formula & space group & lab value & method & net magnetic moment [μB/atom] \\
\hline
La6CoPd2 & P21/c & - & r2SCAN & 0.12 \\
Ca2MnWO6 & P21/c & - & r2SCAN+U & 0.00 \\
Fe2CoPt2 & C2/m, no. 12 & - & r2SCAN & 1.75 \\
InPuSnBr6 & P-31c & - & r2SCAN+rVV10 & 0.56 \\
Cs3LiMn2Br9 & P-3m1 & - & r2SCAN+U+rVV10 & 0.60 \\
Sc2MgAl & P4/mmm, no. 123 & - & r2SCAN & 0.00 \\
Ba2Fe(BO3)2 & P-1 & - & r2SCAN+U & 0.00 \\
Mn4ZnAlC2 & P-6m2, no. 187 & - & r2SCAN & 0.00 \\
CuHgH2F6 & P21/c, no. 14 & - & r2SCAN+U & 0.00 \\
Fe13Ge3 & Amm2, no. 38 & - & r2SCAN & 2.11 \\
Mg2Co3Sb & R-3m, no. 166 & - & r2SCAN & 0.00 \\
TlNpF5 & Immm, no. 71 & - & r2SCAN+U & 0.00 \\
Na3Zn2O4 & Pnnm & - & r2SCAN & 0.08 \\
Sc2InGa & P4/mmm, no. 123 & - & r2SCAN & 0.00 \\
LaYCuZn & P4mm, no. 99 & - & r2SCAN & 0.04 \\
Ba2Mn2As2O & C2/m & - & r2SCAN & 0.00 \\
Fe2TiAl & P4/mmm, no. 123 & Fe2TiAl (phase not stated): saturation moment per atom = 0.0275 μB (4.2 K) & r2SCAN & 0.67 \\
CaEuCu2Sb2 & P-3m1, no. 164 & - & r2SCAN & 1.17 \\
Y2CrC2 & C2/m, no. 12 & - & r2SCAN & 0.00 \\
CrFe2Pd8 & C2/m, no. 12 & - & r2SCAN & 0.42 \\
WOF3 & P212121, no. 19 & - & r2SCAN+U & 0.00 \\
KPuGeO5 & C2/c, no. 15 & - & r2SCAN+U & 0.38 \\
TlAgCo2Cl6 & C2/c, no. 15 & - & r2SCAN+U+rVV10 & 0.00 \\
AlPaVO6 & P312, no. 149 & - & r2SCAN & 0.11 \\
Zr6Fe2In & Immm, no. 71 & - & r2SCAN & 0.00 \\
MnGe(SO4)3 & R3c, no. 161 & - & r2SCAN+U & 0.00 \\
CsTlCo2Cl6 & C2/c, no. 15 & - & r2SCAN+U+rVV10 & 0.00 \\
CsTlNiI4 & P21/m, no. 11 & - & r2SCAN+U+rVV10 & 0.00 \\
SrV(PO4)2 & C2/m, no. 12 & - & r2SCAN+U & 0.00 \\
Y6NiIr5 & Cmmm & - & r2SCAN & 0.06 \\
Rb2CaMnI6 & R-3, no. 148 & - & r2SCAN+U+rVV10 & 0.00 \\
Y3Cu & P4/mmm, no. 123 & - & r2SCAN & 0.00 \\